Computed values

Calculations on Na on Ga's site in alpha-Ga2O3 [R-3c] with DD-RSH-CAM (remark: this charge state isn't settled) yield a nearest-neighbor Na-O distance (charge state +4) of 2.04 Å and an off-center displacement of Na (charge state +4) of 0.41 Å.